First-principles data

[HSE06+D3(BJ)] monoclinic Bi4Te4SeS in P2/m (remark: doubtful: it includes the strain energy of another functional's geometry): energy relative to the composition-weighted average of Bi2Te2Se and Bi2Te2S in their R-3m forms = 2.596 meV per atom